DFT results

| formula | case | method | remark | Ga 1s binding energy shift in the initial-state approximation, relative to the Ga mean in the pristine film [eV] | change in the atom's initial-state Ga 1s binding energy on introducing the defect [eV] |
|---|---|---|---|---|---|
| a-InGaZnO$_{4}$ (low density, 4.75 g/cc) | Ga atom (bonded to 5 O; 2.62 Å from the defect) at an O vacancy (charge 0; the missing O was bonded to 3 In and 1 Ga; nearest metals In at 1.6 Å, In at 2.2 Å, In at 2.5 Å, Ga at 2.6 Å and Zn at 3.4 Å) | DFT (r2SCAN) | not checked against measurements; a learned potential made the glass; with the core hole its sign may differ | 0.50 | 0.19 |